DFT results

[r²SCAN] Hf3SiC (space group Cmcm), isolated In solute atom: heat of solution of In = 0.31 eV, heat of solution of In at saturation = 1.04 eV, change of volume by one atom of In = 8.3 Å³
[r²SCAN] SrZrNi2As2 (space group P63/mmc): elongation of the equilibrium shape = 1.08, flatness of the equilibrium shape = 1, share of the equilibrium shape on its main form of face = 40 %, mean surface energy of the equilibrium shape = 1.19 J/m², formation energy of a 5 nm particle = -0.776 eV per atom, sphericity of the equilibrium shape = 0.95